| crystal | space group | system | functional | result |
|---|---|---|---|---|
| triclinic HfTa2Nb5N8 | P1 | point defect V(N)^{0} (site 1 of 8), 32 atoms per supercell | WC | density of states N(E) averaged over approximately E_F ± 0.4 eV 0.286 states/eV per atom |
| ZrCu4Zn | F-43m | neutral Zn vacancy, 24-atom cell | DFT (r2SCAN) | density of states N(E) averaged over approximately E_F ± 0.4 eV 0.461 states/eV per atom |
| CaNi4O8 | R-3m | Pd substituting for Ni (site 1 of 2), 1 in 8 | DFT (PBEsol) | density of states N(E) averaged over approximately E_F ± 0.4 eV 0.499 states/eV per atom; spin polarisation in the vicinity of the Fermi level 35.64 %; total magnetization of the cell 3.743 Bohr magnetons; largest local spin magnetic moment μ_spin 1.384 Bohr magnetons |
| ZrRuPdGa | I-4m2 | neutral Ru vacancy, 32-atom cell | hybrid DFT (HSE06) | density of states N(E) averaged over approximately E_F ± 0.4 eV 0.307 states/eV per atom |
| Ti4Ni2P3 | Amm2 | neutral Ti vacancy (site 3 of 3), 36-atom cell | OFR2 | density of states N(E) averaged over approximately E_F ± 0.4 eV 0.627 states/eV per atom |
| rock-salt LaSb | Fm-3m | - | DFT (r2SCAN) | density of states N(E) averaged over approximately E_F ± 0.4 eV 0.112 states/eV per atom |
| Y2IrNi3 | R-3m | neutral Ir vacancy, 24-atom cell | hybrid DFT (HSE06) | density of states N(E) averaged over approximately E_F ± 0.4 eV 0.538 states/eV per atom |
| CaRh2GaSi | P4/nmm | - | HISS | density of states N(E) averaged over approximately E_F ± 0.4 eV 0.259 states/eV per atom |